Calculated properties

According to rev-vdW-DF2, a free-standing 2D crystal of trigonal PbSi3C3Sn in #156 (number of layers: 2) has a cleavage energy of 0.53 J/m2.
At the DFT-r2SCAN level, rhombohedral ordered AlP0.5As0.25Sb0.25 in #160 shows a volume of 23.2 Å³/atom.